DFT results

## cubic Laves phase TiCo₂, Cu_{Ti}, 1-in-8 replacement
BEEF-vdW results
density of states within about 0.4 eV of the Fermi level: 1.480 states/eV per atom